Calculated properties

film of NbIr (101) on TeO2 (101) by r2SCAN+rVV10 => shortest distance across 1.99 Å, interface dipole -0.467 eV
film of Sb2TeSe2 (0001) on rhombohedral Al2O3 (0001) by r2SCAN+rVV10 => work of separation 0.418 J/m², shortest distance across 3.01 Å, interface dipole -0.882 eV